| compound | symmetry | system | functional | remark | result |
|---|---|---|---|---|---|
| α-quartz silicon dioxide | No. 154 | sulfur–tin complex (S$_{O}$–Sn$_{Si}$), charge +3, spin 1/2, about C1 symmetry, nucleus: S with 2 O at 1.55 Å, part of the defect and with the most spin | DFT-HSE06 | - | net unpaired spin inside the atomic Voronoi polyhedron 0.638 electrons; s-projected spin magnetization within the atom's PAW sphere 0.019 electrons; spin-up minus spin-down p occupation in the atom's PAW sphere 0.434 electrons; N$_{d}$↑ − N$_{d}$↓ in the atom's PAW sphere 0.008 electrons |
| β-gallia | - | lithium–silicon complex (Li$_{Ga}$–Si$_{Ga}$), charge +1, spin 1, on the Ga site with 4 O at a mean 1.84 Å and the Ga site with 4 O at a mean 1.84 Å, about C1 symmetry, nucleus: Ga with 6 O at 1.91 to 2.09 Å, 2.0 Å from the atom with the most spin | PBEsol on HSE06 geometries | - | net unpaired spin inside the atomic Voronoi polyhedron -0.006 electrons |
| Si (elemental silicon) | - | chlorine at an interstitial site (Cl$_{i}$), charge 0, spin 1/2, about C2 symmetry, nucleus: Si with 4 Si at 2.30 to 2.38 Å, 2.37 Å from the atom with the most spin, mean of 2 alike | DD-PBE0 on HSE06 geometries | the cell is far too small for this state; sensitive to the k-mesh | net unpaired spin inside the atomic Voronoi polyhedron 0.019 electrons |
| bixbyite yttrium(III) oxide | - | aluminum–vacancy complex (Al$_{Y}$–V$_{O}$), charge -1, spin 1/2, on the Y site with 6 O at a mean 2.28 Å, about C1 symmetry, nucleus: Y with 5 O at 2.15 to 2.37 Å, 3.62 Å from the atom with the most spin | r2SCAN on HSE06 geometries | - | net unpaired spin inside the atomic Voronoi polyhedron 0.086 electrons |
| HfZrO4 | Pc | La on Zr's site next to Y on Zr's site, polar orthorhombic phase, Hf and Zr in alternate (001) planes, charge -1, spin 1/2, about C1 symmetry, nucleus: Hf with 7 O at 2.03 to 2.29 Å, 4.04 Å from the atom with the most spin | DFT-HSE06 | this charge is never the stable one | net unpaired spin inside the atomic Voronoi polyhedron 0.008 electrons; spin-up minus spin-down p occupation in the atom's PAW sphere 0.002 electrons; N$_{d}$↑ − N$_{d}$↓ in the atom's PAW sphere 0.003 electrons |
| zinc-blende GaAs | F-43m | Ga on As's site next to S on As's site, charge 0, spin 1/2, about C1 symmetry, nucleus: As with 4 Ga at 2.45 to 2.49 Å, 3.94 Å from the atom with the most spin | PBEsol on HSE06 geometries | sensitive to the k-mesh | net unpaired spin inside the atomic Voronoi polyhedron 0.059 electrons |
| HfO2 | Pca21 | Ti on Hf's site, charge -1, spin 1/2, about C1 symmetry, nucleus: Hf with 7 O at 2.05 to 2.27 Å, 3.54 Å from the atom with the most spin | DFT-HSE06 | the electron may be partly the host's own | net unpaired spin inside the atomic Voronoi polyhedron 0.000 electrons |
| ZrSiO4 | I41/amd | La on Zr's site next to a vacancy of O, charge 0, spin 1/2, about Cs symmetry, nucleus: La with 7 O at 2.31 to 2.45 Å, part of the defect, 3.62 Å from the atom with the most spin | r2SCAN on HSE06 geometries | this charge is never the stable one | net unpaired spin inside the atomic Voronoi polyhedron 0.074 electrons |
| 4H-SiC | P63mc | interstitial Ag, 4H polytype, charge 0, spin 1/2, about Cs symmetry, nucleus: C with 4 Si at 1.79 to 1.91 Å, 1.79 Å from the atom with the most spin | r2SCAN on HSE06 geometries | this charge is never the stable one | net unpaired spin inside the atomic Voronoi polyhedron 0.039 electrons |
| β-Si3N4 | P63/m | Mg on Si's site next to P on Si's site, charge +1, spin 1, about C1 symmetry, nucleus: P with 4 N at 1.57 to 1.69 Å, part of the defect, 3.58 Å from the atom with the most spin | DD-PBE0 on HSE06 geometries | - | net unpaired spin inside the atomic Voronoi polyhedron 0.001 electrons |
| alpha-Al2O3 | R-3c | Ta on Al's site, charge -1, spin 3/2, about C3 symmetry, nucleus: Ta with 6 O at 2.11 to 2.16 Å, part of the defect and with the most spin | PBEsol on HSE06 geometries | - | net unpaired spin inside the atomic Voronoi polyhedron 1.935 electrons |
| cubic C (carbon) | No. 227 | beryllium–beryllium complex (Be$_{C}$–Be$_{C}$), charge 0, spin 1, about C3v symmetry, nucleus: C with 3 C at 1.50 to 1.57 Å and 1 Be at 1.60 Å, 2.99 Å from the atom with the most spin, mean of 3 alike | r2SCAN on HSE06 geometries | - | net unpaired spin inside the atomic Voronoi polyhedron 0.073 electrons |
| monoclinic zirconium oxide | - | fluorine–gallium complex (F$_{O}$–Ga$_{Zr}$), charge +1, spin 1/2, on the O site with 3 Zr at a mean 2.09 Å, about C1 symmetry, nucleus: Ga with 5 O at 1.90 to 2.12 Å, part of the defect, 2.12 Å from the atom with the most spin | DD-PBE0 on HSE06 geometries | a lower, rearranged state exists | net unpaired spin inside the atomic Voronoi polyhedron -0.008 electrons |
| A-type lanthanum(III) oxide | - | copper at the lanthanum position (Cu$_{La}$), charge -1, spin 1/2, about Cs symmetry, nucleus: La with 7 O at 2.35 to 2.77 Å, 3.31 Å from the atom with the most spin, mean of 2 alike | r2SCAN on HSE06 geometries | - | net unpaired spin inside the atomic Voronoi polyhedron -0.001 electrons |
| GaP (gallium(III) phosphide) | - | silicon–silicon complex (Si$_{Ga}$–Si$_{Ga}$), charge +1, spin 1/2, about C2v symmetry, nucleus: Ga with 4 P at 2.34 to 2.37 Å, 3.86 Å from the atom with the most spin, mean of 2 alike | r2SCAN on HSE06 geometries | - | net unpaired spin inside the atomic Voronoi polyhedron 0.043 electrons |
| InP (indium(III) phosphide) | - | tin–vacancy complex (Sn$_{In}$–V$_{P}$), charge +1, spin 1/2, about Cs symmetry, nucleus: In with 3 P at 2.55 to 2.58 Å, with the most spin, mean of 2 alike | DFT-HSE06 | this charge is never the stable one | net unpaired spin inside the atomic Voronoi polyhedron 0.183 electrons; s-projected spin magnetization within the atom's PAW sphere 0.035 electrons; spin-up minus spin-down p occupation in the atom's PAW sphere 0.086 electrons; N$_{d}$↑ − N$_{d}$↓ in the atom's PAW sphere 0.004 electrons |
| wurtzite AlN | P63mc | Hf on Al's site next to Mg on Al's site, charge -1, spin 1/2, about Cs symmetry, nucleus: N with 4 Al at 1.87 to 1.90 Å, 3.55 Å from the atom with the most spin | r2SCAN on HSE06 geometries | - | net unpaired spin inside the atomic Voronoi polyhedron 0.049 electrons |
| c-indium sesquioxide | - | molybdenum at the indium position (Mo$_{In}$), charge +2, spin 1/2, on the In site with 6 O at a mean 2.19 Å, about C2 symmetry, nucleus: Mo with 6 O at 1.87 to 2.19 Å, part of the defect and with the most spin | DD-PBE0 on HSE06 geometries | - | net unpaired spin inside the atomic Voronoi polyhedron 0.809 electrons |
| MgO (magnesia) | - | silver at the magnesium position (Ag$_{Mg}$), charge +1, spin 1, about Oh symmetry, nucleus: Mg with 6 O at 2.08 to 2.13 Å, 3.01 Å from the atom with the most spin, mean of 12 alike | r2SCAN on HSE06 geometries | - | net unpaired spin inside the atomic Voronoi polyhedron -0.003 electrons |
| hafnon (hafnium orthosilicate) | - | germanium at the hafnium position (Ge$_{Hf}$), charge +1, spin 1/2, about C1 symmetry, nucleus: O with 1 Si at 1.68 Å, 1 Ge at 1.93 Å and 1 Hf at 2.37 Å, 2.62 Å from the atom with the most spin | r2SCAN on HSE06 geometries | - | net unpaired spin inside the atomic Voronoi polyhedron 0.020 electrons |
| rutile titania | - | yttrium at the titanium position (Y$_{Ti}$), charge 0, spin 1/2, about C1 symmetry, nucleus: Y with 6 O at 2.15 to 2.20 Å, part of the defect, 3.52 Å from the atom with the most spin | DFT-HSE06 | - | net unpaired spin inside the atomic Voronoi polyhedron 0.000 electrons |
| rutile SnO2 | P42/mnm | S on O's site, charge +1, spin 1/2, about C2v symmetry, nucleus: Sn with 6 O at 2.04 to 2.08 Å, 4.85 Å from the atom with the most spin, mean of 4 alike | DD-PBE0 on HSE06 geometries | this charge is never the stable one | net unpaired spin inside the atomic Voronoi polyhedron 0.000 electrons |
| Ge (germanium) | - | copper at a substitutional site (Cu$_{Ge}$), at the measured lattice, charge -1, spin 1, about C3v symmetry, nucleus: Ge with 4 Ge at 2.45 Å, 6.2 Å from the atom with the most spin, mean of 3 alike | r2SCAN on HSE06 geometries | the ground state is unsure; probably depends on the cell's size; sensitive to the k-mesh | net unpaired spin inside the atomic Voronoi polyhedron 0.019 electrons |